Computed values

compound	symmetry	system	method	remark	result
PtSi	Pnma	freestanding 0.84 nm (100) film, 12 atomic layers thick, Si surface and Pt subsurface layers on each side, 0.96 Å apart before relaxation	RPBE on rescaled r2SCAN geometries	not checked against measurements	excess energy over the bulk crystal (0 K) 0.291 eV/atom; excess energy per nominal surface area (0 K) 1.27 J/m²
one Sr atom on free-standing monolayer h-BN with a divacancy	-	-	rev-vdW-DF2 on r2SCAN+rVV10 geometries	not checked against measurements; leaving the opening costs more	barrier to pass through the sheet from where it lands 3.68 eV